Simulation summary

Compound; System; Method; ΔE relative to P63mc (form 1) [meV per atom]
6H-SiC; starting from P63mc structure 2; DFT (PBE); -0.26